Calculated properties

PBEsol predicts that VTa3N4 in P-6m2 has an energy of formation of -1.30 eV/atom.
PBE gives dimagnesium germanide in I4/mcm, #140 (remark: doubtful: it includes the strain energy of another functional's geometry) an energy of formation of -0.09 eV/atom. In experiments on Mg2Ge (cubic, Fm-3m), the formation enthalpy is -115.2 kJ/mol (298 K).
MS2 gives InMgBi in P4/nmm, #129 an energy of formation of -0.10 eV/atom.
PBE+D3(BJ) gives 3C-SiC in F-43m (remark: doubtful: it includes the strain energy of another functional's geometry) an energy of formation of -0.37 eV/atom. In experiments on it, the formation enthalpy is -62.7 kJ/mol, or -0.325 eV/atom (3C, 298 K).
PBEsol predicts that WVC2 in R3m, #160 has an energy of formation of 0.29 eV/atom.
PET-OMAD-S (machine-learned potential) predicts that TiNb2B6 in R-3m, #166 has an energy of formation of -0.91 eV/atom.
r2SCAN predicts that TiAgCuRu in P4mm, #99 has an energy of formation of -0.14 eV/atom.
PBEsol gives NbMoSi4 in Cmmm an energy of formation of -0.57 eV/atom.
rev-vdW-DF2 predicts that Pb2MgS2Se in P-3m1, #164 has an energy of formation of -0.87 eV/atom.
PET-OMat-S+D3(BJ) (machine-learned potential) predicts that half-Heusler TaFeSb has an energy of formation of -0.33 eV/atom.
PBEsol gives KInSe2 in I4/mcm, #140 an energy of formation of -0.88 eV/atom.
vdW-DF2 predicts that NaNGeO in R3m, #160 has an energy of formation of -0.52 eV/atom.